First-principles data

Fm-3m Ag(100) on Pnma TaVO5(100) was studied in r2SCAN+rVV10 with HSE06 band edges (remark: this method failed a lab check: a barrier's change between two metals on one substrate), where its electron Schottky barrier equals 0.0159 eV and its hole Schottky barrier equals 3.48 eV.
the LaOCl/HfNCl vdW heterojunction was studied in r2SCAN+rVV10 with HSE06 band edges, where its conduction-band offset (LaOCl minus HfNCl) equals 1.95 eV.
body-centered cubic Na(110) on top of orthorhombic perovskite GdGaO3(100) was studied in r2SCAN+rVV10, where its minimum atom–atom distance between film and substrate equals 2.21 angstrom and its interfacial dipole energy equals -0.842 eV.
Hf6Zn6N in Fd-3m, no. 227 was studied in r²SCAN, where its modulus of elasticity in shear equals 69 GPa and its modulus of elasticity in tension equals 175 GPa.
Within HSE06 with r2SCAN's spin-orbit shift, the ZrS2/InSe vdW heterojunction is found to have a calculated energy gap of InSe of 2.39 eV and a calculated energy gap of ZrS2 of 1.98 eV.
Pmmn RuB2(110) on C2/m MgMoO4(110) was studied in r2SCAN+rVV10 (remark: this method failed a lab check: work of separation), where its interfacial work of separation equals 0.710 J m-2.
cubic YPt3(100) on top of trigonal Ge2As2Te5(0001) was studied in r2SCAN+rVV10, where its minimum atom–atom distance between film and substrate equals 2.57 angstrom and its interfacial dipole energy equals 0.823 eV.
Within r2SCAN+rVV10, Fm-3m Al(111) on P63/mmc Tb(0001), fit 2 is found to have an interfacial work of separation of 2.63 J m-2, a minimum atom–atom distance between film and substrate of 2.90 angstrom and a contact potential difference Φ(Al) − Φ(Tb) of 0.722 eV.
Lu3Si5 on Si(111) was studied in r²SCAN, where its γ_int equals 0.314 J m-2.
hexagonal BaAg5(0001) on top of antifluorite Rh2P(111) was studied in r2SCAN+rVV10, where its interfacial work of separation equals 2.02 J m-2, its minimum atom–atom distance between film and substrate equals 2.61 angstrom and its contact potential difference Φ(BaAg5) − Φ(Rh2P) equals -0.625 eV.
Within HSE06+SOC, the CdSe0.125Te0.875–CdTe heterointerface, (001) orientation, at the in-plane lattice constant of CdTe is found to have a conduction-band offset (CdTe minus CdSe0.125Te0.875) of 0.154 eV, a valence-band offset (CdSe0.125Te0.875 minus CdTe) of -0.0287 eV, a calculated energy gap of CdSe0.125Te0.875 of 1.14 eV and a calculated energy gap of CdTe of 1.27 eV.
Within r2SCAN+rVV10 with HSE06 band edges, hexagonal YCu5(10-10) on hexagonal CdS(10-10) (remark: this method failed a lab check: a barrier's change between two metals on one substrate) is found to have an electron Schottky barrier of -0.259 eV and a hole Schottky barrier of 2.45 eV.
Within r2SCAN+rVV10, rhombohedral NaInSe2(10-14) on top of cubic ZnTe(110) is found to have an interfacial work of separation of 0.376 J m-2, a minimum atom–atom distance between film and substrate of 2.52 angstrom and an interfacial dipole energy of -0.976 eV.
the orthorhombic LaOS(201)/tetragonal Cu2CdSiTe4(001) heterointerface was studied in r2SCAN+rVV10 with HSE06 band edges, where its valence-band offset (LaOS minus Cu2CdSiTe4) equals -0.402 eV and its conduction-band offset (LaOS minus Cu2CdSiTe4) equals 0.972 eV.
Within r2SCAN+rVV10, rhombohedral RbPrSe2(0001) on top of cubic InP(111)B is found to have an interfacial work of separation of 0.767 J m-2, a minimum atom–atom distance between film and substrate of 2.82 angstrom and an interfacial dipole energy of -3.58 eV.
Within r²SCAN, Sr2YO3 in Immm, no. 71 (remark: the crystal is unstable) is found to have an energy released on reaction with solid magnesium of 1.04 eV per Mg atom.
Within r2SCAN+rVV10, F-43m SiGe(110) on Pmc21 AlInN2(100) [wurtzite (11-20)] is found to have an interfacial work of separation of 2.14 J m-2, a minimum atom–atom distance between film and substrate of 1.71 angstrom and an interfacial dipole energy of 1.08 eV.
a-Al2O3 with a SbY metal gate was studied in r2SCAN with HSE06 band edges (remark: a learned potential made the glass; doubtful), where its hole Schottky barrier equals 4.88 eV.
R-3m CsICl2(01-12) on Pca21 Bi2MoO6(120) was studied in r2SCAN+rVV10 with HSE06 band edges, where its valence-band offset (CsICl2 minus Bi2MoO6) equals 0.542 eV and its conduction-band offset (CsICl2 minus Bi2MoO6) equals 0.703 eV.
Within r2SCAN+rVV10, rhombohedral As(0001) on top of tetragonal Ti4O5(101) is found to have an interfacial work of separation of 2.50 J m-2, a minimum atom–atom distance between film and substrate of 2.48 angstrom and a contact potential difference Φ(As) − Φ(Ti4O5) of 1.23 eV.
Within dielectric-dependent PBE0, amorphous Si2Y2O7 on 4H-SiC (remark: a learned potential made the glass) is found to have a calculated insulator bandgap Eg of 7.29 eV.
Within r2SCAN+rVV10, tetragonal CdZnTe2(112) [zincblende (110)] on top of rutile-type CoF2(100), coincidence cell 3 is found to have an interfacial work of separation of 0.576 J m-2, a minimum atom–atom distance between film and substrate of 2.08 angstrom and an interfacial dipole energy of -0.784 eV.
the rhombohedral NaYS2(0001)/hexagonal BaAgP(0001) heterointerface was studied in r2SCAN+rVV10 with HSE06 band edges, where its valence-band offset (NaYS2 minus BaAgP) equals -2.83 eV and its conduction-band offset (NaYS2 minus BaAgP) equals -0.382 eV.
Within r2SCAN+rVV10 with HSE06 band edges, the rhombohedral KErS2(10-14)/cubic GaAs(110) heterointerface (remark: 4f levels left out) is found to have a valence-band offset (KErS2 minus GaAs) of -1.49 eV and a conduction-band offset (KErS2 minus GaAs) of 0.403 eV.